Computed values

Task: estimate the N12 result for C16H10ZnN4O2 [P-1] (pressure: 6 GPa) (remark: doubtful).
Answer: electron effective mass 5.00 electron masses

Q: What does rSCAN give for In7P4Sb3 [R3m] (remark: doubtful: it includes the strain energy of another functional's geometry)?
A: The formation energy is -0.25 eV per atom.

Task: estimate the GGA-PBEsol result for BaMg2La [Fm-3m] (on the lattice of CaMg2La).
Answer: density of states within about 0.2 eV of the Fermi level 1.053 states/eV per atom and mean Fermi velocity 3.590 10⁵ m/s

Q: What does r2SCAN+rVV10 give for PtZrSe3Te [Pm] (on the lattice of HfZrSe3Te)?
A: The density of states within about 0.2 eV of the Fermi level is 0.137 states/eV per atom.

Task: estimate the MN15-L result for cubic perovskite barium nickelate [Pm-3m] (lattice parameters set to SrNiO3 values).
Answer: density of states within about 0.2 eV of the Fermi level 0.748 states/eV per atom and largest spin moment on one atom 0.978 μB

Q: What does HSE06 give for SrPd2CdAl [I-4m2]?
A: The bulk modulus is 70 GPa.

Task: estimate the r2SCAN+rVV10 result for LaCrCl2F4 [I4/mmm] (ε_biax = +2% in the (001) plane).
Answer: largest spin moment on one atom 2.560 μB, orbital moment of the most magnetic element -0.031 μB, energy relative to the unstrained cell 10.71 meV/atom and mean in-plane stress, positive in tension 3.573 GPa

Q: What does HSE06+BSE give for ilmenite-type zinc metasilicate (ε_biax = +2% in the (10-10) plane)?
A: The refractive index at 589 nm with excitons is 1.941.
As measured, unstrained ZnSiO3 (amorphous) has a refractive index of 1.65 (at 589 nm).